When Ni substituting for Co in Pb2CoTeO6 (space group C2/m) (1 in 4) is calculated with r2SCAN, the unit-cell edge length a is 9.724 angstrom, the unit-cell parameter b is 5.661 angstrom, the c is 5.753 angstrom, the average distance from the dopant site to its 6 nearest neighbors is 2.101 angstrom and the atomic volume change ΔΩ/Ω0 is -0.372 %. We ran HISS on the (10-10) surface of K2UF6 (space group P-62m) (5.7 Å film) and found that its electron affinity (EA) is 0.72 eV.